ordered BeSiAs₁.₅P₀.₅ in #5 was studied in r2SCAN, where its E_form equals -0.3 eV/atom.

Sr₆Y₂Al₄O₁₅ in #5 was studied in r2SCAN+rVV10, where its bulk modulus B equals 105 GPa.

Ga₂Ge₄O₁₀(O₂) in #2 was studied in r2SCAN+rVV10, where its modulus of elasticity in shear equals 36 GPa and its E equals 88 GPa.

Within HSE06, ordered Mg₀.₂Hg₀.₈Te in #119 is found to have a calculated energy band gap of 0.5 eV.

Sr₂PtN₂ in #139 was studied in r2SCAN+rVV10, where its bulk modulus B equals 81 GPa.

BaCu2Se2 in I4/mmm was studied in r2SCAN, where its magnetic moment equals 0.0 μ_B/atom.

Within HSE06, NiSO₄ in #62 (temperature: 300) (remark: without scattering by spins) is found to have a lattice thermal conductivity (LTC) along the highest-LTC direction, HSE06-BTE, 300 K of 2.83 W m-1 K-1, a direction-averaged LTC in the isotopically pure limit at 300 K (phonon BTE at the HSE06 level) of 2.28 W m-1 K-1, a κ_lat (a axis, 300 K, HSE06 BTE) of 2.83 W m-1 K-1, a κL along b at 300 K (BTE, HSE06) of 2.04 W m-1 K-1 and a phonon thermal conductivity along c at 300 K from Boltzmann transport calculations with the HSE06 hybrid functional of 1.90 W m-1 K-1.

YBO₃ in #63 was studied in Boltzmann equation in the hybrid HSE06, where its fractional contribution of the wave-like channel to κph at T = 300 K (BTE, HSE06 force constants) equals 5.80 %, its ratio of maximum to minimum directional lattice thermal conductivity at 300 K from the Boltzmann transport equation with HSE06 equals 1.56, its lowest principal lattice thermal conductivity (LTC) at 300 K from an HSE06 phonon BTE calculation equals 5.91 W m-1 K-1, its mean relative phonon linewidth at 300 K (HSE06) equals 1.7 % and its average lattice thermal conductivity at 300 K (HSE06) equals 7.25 W m-1 K-1.

CuIn₃P₂S₂ in #42 was studied in r2SCAN, where its bulk modulus B equals 67 GPa.

SrCu₂O₂ in #141 was studied in r2SCAN+rVV10 with independent particles and HSE06's gap, where its constringence equals 11.7, its spread in the absorption edge across light polarizations equals 0.18 eV, its electronic contribution to the relative permittivity at the independent-particle level equals 5.03, its maximum theoretical power conversion efficiency (PCE) of a solar absorber layer 500 nm thick equals 3.2 % and its abs. coeff. (589 nm) equals 0.00 per μm.

HfS₃ in #11 was studied in r2SCAN, where its electronic part of the relative permittivity at the r²SCAN level equals 6.80.

Within HSE06, CuV₂O₆ in #2 (remark: without scattering by spins) is found to have a κ_lat (a axis, 300 K, HSE06 BTE) of 5.51 W m-1 K-1, a κL along b at 300 K (BTE, HSE06) of 3.98 W m-1 K-1, a phonon thermal conductivity along c at 300 K from Boltzmann transport calculations with the HSE06 hybrid functional of 3.52 W m-1 K-1, a direction-averaged LTC in the isotopically pure limit at 300 K (phonon BTE at the HSE06 level) of 4.13 W m-1 K-1 and a lattice thermal conductivity (LTC) along the highest-LTC direction, HSE06-BTE, 300 K of 5.79 W m-1 K-1.

Within r2SCAN, with independent particles, Sr3CaPt in Cm is found to have an Im(ñ) of the film at 193 nm of 1.05, a 193 nm refractive index (RI) of the film of 0.96 and a thickness for OD 3 at 193 nm of 106 nm.

Sr₂Mg₃H₁₀ in #12 was studied in r2SCAN, where its electronic part of the relative permittivity at the r²SCAN level equals 3.97.

Ag₅GaSn in #15 was studied in r2SCAN, where its ρ equals 9.42 g cm⁻³, its energy relative to competing phases equals 38 meV/atom, its E_coh per atom equals 2.89 eV/atom and its density of states at the Fermi level equals 0.27 per eV per atom.

Hf₅Al₃C in #193 was studied in r2SCAN, where its magnetic moment equals 0.0 μ_B/atom.